First-principles data

At the DFT-r2SCAN level, In2O3 (Ia-3) with H on 1.04% of the O sites (4.8×10²⁰ cm⁻³) (periodic array of neutral dopants, at the undoped r2SCAN lattice) (remark: not checked against measurements) shows a (E_F − E_CBM)_SOC − (E_F − E_CBM)_noSOC for the rigid-band pristine host with the same number of electrons of -0.001 eV.
At the DFT-r2SCAN level, F-43m 3C-SiC with 1.56% Se occupancy of the C site (7.6×10²⁰ cm⁻³) (periodic array of neutral dopants, at the undoped r2SCAN lattice) (remark: not checked against measurements) shows a (E_F − E_CBM)_SOC − (E_F − E_CBM)_noSOC for the rigid-band pristine host with the same number of electrons of 0.000 eV.
According to DFT-r2SCAN, MgZnO₂, Pmc2₁ phase, with 3.12% of O replaced by H (1.3 × 10^21 cm^-3) (ordered alloy, periodic array of neutral dopants, site beside 2 Mg and 2 Zn, at the undoped r2SCAN lattice, site symmetry m) (remark: not checked against measurements; another form is close in energy, and other methods may prefer it) has a (E_F − E_CBM)_SOC − (E_F − E_CBM)_noSOC for the rigid-band pristine host with the same number of electrons of 0.000 eV.
According to DFT-r2SCAN, heavily doped BAs (F-43m) with 1.56% substitution of B by Be ([Be] = 5.7×10²⁰ cm⁻³) (periodic array of neutral dopants, at the undoped r2SCAN lattice) (remark: not checked against measurements) has a spin-orbit correction to the Fermi level's depth below the valence band maximum of the undoped host with rigid bands at the same hole density of 0.062 eV.
At the r2SCAN on r2SCAN+rVV10 geometries level, chlorine-doped 2H-WS₂ (P63/mmc) at a doping level of 7.7×10²⁰ atoms/cm³ (2.08% S-site substitution) (bulk layered crystal, periodic array of neutral dopants, at the undoped r2SCAN+rVV10 lattice, site symmetry 3m) (remark: not checked against measurements; another form is close in energy, and other methods may prefer it) shows a (E_F − E_CBM)_SOC − (E_F − E_CBM)_noSOC for the rigid-band pristine host with the same number of electrons of -0.007 eV.
According to DFT-r2SCAN, ZnO (P63mc) with Tl on 6.25% of the Zn sites (2.6×10²¹ cm⁻³) (periodic array of neutral dopants, at the undoped r2SCAN lattice) (remark: not checked against measurements) has a (E_F − E_CBM)_SOC − (E_F − E_CBM)_noSOC for the rigid-band pristine host with the same number of electrons of 0.000 eV.
According to DFT-r2SCAN, GaAlAs₂ (P-4m2) doped with silicon to 3.4×10²⁰ cm⁻³ (3.12% of the aluminum sites) (ordered alloy, periodic array of neutral dopants, at the undoped r2SCAN lattice) (remark: not checked against measurements) has a (E_F − E_CBM)_SOC − (E_F − E_CBM)_noSOC for the rigid-band pristine host with the same number of electrons of -0.001 eV.
According to DFT-r2SCAN, heavily doped SiGe (F-43m) with 1.56% substitution of Si by Zn ([Zn] = 3.7×10²⁰ cm⁻³) (ordered alloy, periodic array of neutral dopants, at the undoped r2SCAN lattice) (remark: not checked against measurements) has a spin-orbit correction to the Fermi level's depth below the valence band maximum of the undoped host with rigid bands at the same hole density of 0.055 eV.
According to DFT-r2SCAN, Cd-substituted AlP (F-43m, Al-site dopant fraction 6.25%, dopant concentration 1.5×10²¹ cm⁻³) (periodic array of neutral dopants, at the undoped r2SCAN lattice) (remark: not checked against measurements) has a spin-orbit correction to the Fermi level's depth below the valence band maximum of the undoped host with rigid bands at the same hole density of 0.019 eV.
According to DFT-r2SCAN, heavily doped ZnSe (F-43m) with 1.56% substitution of Zn by Ga ([Ga] = 3.4×10²⁰ cm⁻³) (periodic array of neutral dopants, at the undoped r2SCAN lattice) (remark: not checked against measurements) has a (E_F − E_CBM)_SOC − (E_F − E_CBM)_noSOC for the rigid-band pristine host with the same number of electrons of 0.003 eV.
At the DFT-r2SCAN level, cubic SrTiO₃ (Pm-3m) with H/(H+O) = 2.08% (1.0×10²¹ cm⁻³) (periodic array of neutral dopants, at the undoped r2SCAN lattice) (remark: not checked against measurements) shows a (E_F − E_CBM)_SOC − (E_F − E_CBM)_noSOC for the rigid-band pristine host with the same number of electrons of 0.010 eV.